First-principles data

MgCu2SiSe4 [Pmn21], +3% biaxial strain in the (010) plane
functional: hybrid DFT (HSE06)
calculated band gap: 1.9 eV

rhombohedral Ag1 Li1 Ni2 Sc4 [R-3m]
functional: DFT (r2SCAN)
volume: 17 Å³/atom